DFT results

SrCoCuGe2 (space group I-4m2) by MACE-MPA-0 (machine-learned potential) -> Voigt–Reuss–Hill shear modulus 34.49 GPa, modulus of elasticity (Hill average) 87.69 GPa, elastic stiffness c11 128.1 GPa, elastic stiffness c12 20.32 GPa, elastic stiffness c13 50.80 GPa, elastic stiffness c33 78.56 GPa
MgZn5Se2Te4 (space group P3m1) by PBEsol -> Voigt–Reuss–Hill shear modulus 20.68 GPa, modulus of elasticity (Hill average) 54.65 GPa, elastic stiffness c11 80.62 GPa, elastic stiffness c12 37.52 GPa, elastic stiffness c13 30.41 GPa
Cr2Ni2AgAu3 (space group Fmmm), on the lattice of Cr2Pd2AgAu3 by HSE06 (remark: doubtful) -> Voigt–Reuss–Hill shear modulus 33.35 GPa, modulus of elasticity (Hill average) 89.79 GPa, polycrystalline Poisson's ratio ν (Hill average) 0.346, polycrystalline longitudinal elastic wave velocity vl 3.492 km/s, polycrystalline transverse sound velocity 1.693 km/s, Debye temperature (elastic) 222.9 K
Ac2SeTeH2 (space group P-3m1), fixed Ac2SeTeF2 cell by PBEsol -> Voigt–Reuss–Hill shear modulus 37.71 GPa, modulus of elasticity (Hill average) 91.22 GPa, elastic stiffness c11 106.3 GPa, elastic stiffness c12 28.00 GPa, elastic stiffness c13 28.38 GPa
In3Ga2Sb2As3 (space group Cm) by MACE-MPA-0 (machine-learned potential) -> Voigt–Reuss–Hill shear modulus 21.77 GPa, modulus of elasticity (Hill average) 56.65 GPa, polycrystalline Poisson's ratio ν (Hill average) 0.301, calculated Vickers hardness (empirical relation) 3.288 GPa, polycrystalline longitudinal elastic wave velocity vl 3.786 km/s, polycrystalline transverse sound velocity 2.021 km/s
HgGeH6 (space group Fm-3m) by SevenNet-l3i5 (machine-learned potential) -> Voigt–Reuss–Hill shear modulus 19.06 GPa, modulus of elasticity (Hill average) 50.78 GPa, polycrystalline Poisson's ratio ν (Hill average) 0.332, polycrystalline longitudinal elastic wave velocity vl 3.889 km/s, polycrystalline transverse sound velocity 1.952 km/s, Debye temperature (elastic) 288.0 K
MgPb3Sn2Te6 (space group P3m1) by PET-OMat-S (machine-learned potential) -> Voigt–Reuss–Hill shear modulus 18.49 GPa, modulus of elasticity (Hill average) 47.92 GPa, elastic stiffness c11 59.92 GPa, elastic stiffness c12 24.09 GPa, elastic stiffness c13 31.96 GPa, elastic stiffness c33 55.60 GPa
FeCo2Ni2 (space group R3m) by MEAM (force field) -> Voigt–Reuss–Hill shear modulus 82.94 GPa, modulus of elasticity (Hill average) 219.8 GPa, elastic stiffness c11 330.6 GPa, elastic stiffness c12 146.7 GPa, elastic stiffness c13 143.5 GPa, elastic stiffness c33 352.5 GPa
Co4AgRu5 (space group P4/mmm) by PET-OMat-S (machine-learned potential) -> Voigt–Reuss–Hill shear modulus 95.77 GPa, modulus of elasticity (Hill average) 249.2 GPa, elastic stiffness c11 358.2 GPa, elastic stiffness c12 109.0 GPa, elastic stiffness c13 167.9 GPa, elastic stiffness c33 276.1 GPa
magnesium hexafluorostannate (MgSnF6) (space group R-3) by r2SCAN -> Voigt–Reuss–Hill shear modulus 31.78 GPa, modulus of elasticity (Hill average) 66.49 GPa, elastic stiffness c11 56.80 GPa, elastic stiffness c12 -17.92 GPa, elastic stiffness c13 24.27 GPa
LaCoZn3 (space group Pm-3m) by SevenNet-l3i5 (machine-learned potential) -> Voigt–Reuss–Hill shear modulus 30.47 GPa, modulus of elasticity (Hill average) 81.32 GPa, elastic stiffness c11 187.3 GPa, elastic stiffness c12 29.22 GPa, elastic stiffness c44 14.03 GPa, polycrystalline Poisson's ratio ν (Hill average) 0.335
FeCoGa (space group P3m1) by PET-OMat-S (machine-learned potential) -> Voigt–Reuss–Hill shear modulus 74.30 GPa, modulus of elasticity (Hill average) 193.7 GPa, elastic stiffness c11 298.7 GPa, elastic stiffness c12 110.4 GPa, elastic stiffness c13 89.13 GPa, elastic stiffness c33 305.4 GPa